| Formula | Space group | System | Method | Shortest N-Al distance [Å] |
|---|---|---|---|---|
| tetragonal copper dialuminide (CuAl2) | I4/mcm | Ru-N pair (Ru on Cu's site and interstitial N), θ structure, 96-site cell, d = 3.84 Å, 1 host atom neighbouring both, N with 4 Al neighbours | r²SCAN | 1.88 |
| trigonal Ni2Al3 | P-3m1 | N_i, non-ground-state low-energy site, N with CN 4 (Al), host Ni off-site, d = 1.32 Å from nearest ideal Ni site | r²SCAN | 1.85 |